According to GFN1-xTB (tight binding), InGa5N6 [P31m] has an energy of mixing ΔE_mix (reference states: InN and GaN, both in space group P63mc) of -46.09 meV atom⁻¹.

At the PET-MAD-S 1.6+D3(BJ) (machine-learned potential) level, InGaN2 [Cm, monoclinic] shows an energy of mixing ΔE_mix (reference states: InN and GaN, both in space group P63mc) of 22.00 meV atom⁻¹.